Computed values

Within rev-vdW-DF2, N-precovered Mo(321) (10.8 N per nm²) with adsorbed Mo(CO)₂ (1.11 nm² of surface per periodic cell) (remark: the surface itself rearranges; the layer rearranges into a higher form than its reference, and a lower one may exist; the layer has a lower arrangement that the search missed; the search may have missed a lower arrangement of the layer) is found to have a d_min(Mo_ads-Mo_surf) of 2.61 angstrom, a longest Mo-C bond length in the adsorbate of 2.06 angstrom and a longest C-O bond length in the adsorbate of 1.16 angstrom.